[HSE06 ΔSCF on r2SCAN geometries] monoclinic ZrO2, Cl–vacancy complex (ClO–VO), charge +3, on the O site with 3 Zr at 2.05 to 2.16 Å, atom: O with 4 Zr at 2.03 to 2.33 Å, 3.0 Å from the defect (remark: such values missed their lab check): core-level O 1s binding-energy shift (relative to the same site in the perfect crystal) = 0.97 eV, core-level O 1s binding-energy shift (relative to the mean over O's sites in the perfect crystal) = 1.22 eV
[HSE06 on r2SCAN geometries] InGaZnO4 in the amorphous phase, O atom (bonded to 2 In and 1 Ga; 2.60 Å from the defect) at interstitial H (charge -1; as H on metal; nearest metals In at 1.7 Å, Ga at 1.9 Å, Ga at 2.9 Å, In at 3.4 Å and In at 3.5 Å) (remark: such values missed their lab check; a learned potential made the glass; usually not the lowest form at this charge): quadrupole coupling C_Q of ¹⁷O = 3.93 MHz
[r2SCAN-D4//ωB97X-D3(BJ)] gaseous Rh(OMe)2, name: dimethoxorhodium: electronic energy of the quartet relative to the doublet = 0.28 eV
[RPBE on r2SCAN+rVV10 geometries] single Ga atom on freestanding GaSe monolayer with one Se vacancy in the top Se layer (remark: the same calculation in r2SCAN+rVV10 missed its lab check; may not be converged): binding energy (at its deepest site, against the free atom, positive if bound) = 1.31 eV, energy relative to the free atom (at the transition state for passing through) = 0.87 eV, energy relative to an adatom on the pristine sheet (at its deepest site) = -0.83 eV, energy relative to an adatom on the pristine sheet (at the transition state for passing through) = 1.35 eV
[HSE06 hybrid DFT] O interstitial in amorphous In-Ga-O (In:Ga = 1:2), O_a–O_b peroxo species when q = 0, r(O_a–Ga) = 1.97, 1.99 Å, r(O_b–Ga) = 2.13 Å, r(O_b–In) = 2.23 Å (remark: a learned potential made the glass; not checked against measurements, and a related check on crystals missed; one site in one model): transition level above valence band (0/-2) = 1.96 eV
[ωB97M-V//ωB97X-D3(BJ)] gas-phase dissociation MoCp(CO)(NO) → MoCp(CO) + NO (remark: not checked against measurements; far from the other functionals; a ground state's spin is unsure): bond dissociation energy at 0 K = 2.99 eV
[scalar-relativistic ωB97M-V] Nb + Hf system (two neutral atoms in free space), lowest electronic state found, unrestricted calculation (remark: unlike r2SCAN's): net number of unpaired spins (0.35 Å apart) = 3, net number of unpaired spins (1.8 Å apart) = 3, net number of unpaired spins (2.2 Å apart) = 1
[optB88-vdW//r2SCAN+rVV10] clean C54-TiSi2(001) surface, dicarbonyl(cyclopentadienyl)(ethyl)ruthenium adsorbed, A = 1.57 nm² per cell (remark: not checked against measurements; includes a rearrangement of the surface; the adsorbed molecule has a nearly broken bond; the slab has a lower form): molecular adsorption energy (negative if bound) = -2.45 eV
[harmonic transition-state theory on r2SCAN+rVV10//rev-vdW-DF2] the reaction Al(CH3)F2* → AlF2* + CH3* on Al-terminated Al3Ta(110) (remark: the same calculation in rev-vdW-DF2 missed its lab check on barriers): log10 of the forward rate constant in s⁻¹ (200 °C) = 1.4, log10 of the forward rate constant in s⁻¹ (300 °C) = 3.4, log10 of the forward rate constant in s⁻¹ (400 °C) = 4.7, log10 of the backward rate constant in s⁻¹ (300 °C, per site at unit coverages) = 11.2, log10 of the reaction probability per collision from the gas (300 °C) = 0.0
[r2SCAN meta-GGA] cubic Mo [Im-3m], H-N interstitial pair, 3.56 Å pair in a 108-site cell, first shells of 4 Mo for H and 6 Mo for N, 1 host atom common to both (remark: not checked against measurements; the interaction reaches far, so further shells and periodic images may matter): binding energy (positive if they attract) = 0.060 eV
[GGA-PBEsol] Pt2Si [I4/mmm], off-center O on Pt's site (remark: not checked against measurements): formation energy relative to that of O's most stable site (extreme Pt-rich limit, where a native defect costs no energy) = 0.00 eV, formation energy relative to that of O's most stable site (extreme Si-rich limit, where a native defect costs no energy) = 0.00 eV, formation energy relative to that of O's most stable site (chemical potentials midway between their two extremes) = 0.00 eV
[r2SCAN+rVV10] Si(100)-2×1 surface saturated with H–Si–Si–OH dimers, all oriented the same way within a row, B atom (bonded to 3 H, and to O of the surface) of intact adsorbed BH3, surface concentration Γ = 0.85 nm⁻²: shortest bond length B-H = 1.20 Å, longest bond length B-H = 1.22 Å, bond length B-O (to the surface) = 1.62 Å, height above the adsorbate-free surface's top heavy atom = 1.0 Å
[GGA-PBEsol] the 180° domain wall on (110) in tetragonal BaTiO3, at -0.5% biaxial strain across the polar axis (remark: not checked against measurements): wall energy = 13.2 mJ/m², barrier for the whole wall to move one step = 22.6 mJ/m², change in polarization across the wall = 74.4 μC/cm²
[PBE0-D3(BJ)] gaseous SiF4(NH2Me): dipole moment = 6.28 D, HOMO energy = -9.79 eV, calculated HOMO-LUMO gap = 9.06 eV, zero-point energy = 213.3 kJ/mol, standard entropy at 298 K = 373 J/(mol K), harmonic wavenumber of the strongest infrared band = 860 cm-1
[transition-state theory on r2SCAN+rVV10] a single Cu adatom at a close-packed step, with Zn in every second site of its edge, of Cu(100) (remark: this method missed its lab check on barriers; the added element's arrangement is assumed; the prefactor is assumed, and may be tenfold off): rate per path of descending the step by exchange (25 °C) = 880000 s⁻¹, rate per path of descending the step by exchange (100 °C) = 1.9e+07 s⁻¹, rate per path of descending the step by exchange (250 °C) = 6.2e+08 s⁻¹, rate per path of descending the step by exchange (400 °C) = 4.3e+09 s⁻¹
[ωB97M-V//ωB97X-D3(BJ)] the gas-phase dissociative ionization e⁻ + NbOBr → NbO⁺ + Br + 2 e⁻ (remark: not checked against measurements): thermochemical threshold energy at 0 K = 10.85 eV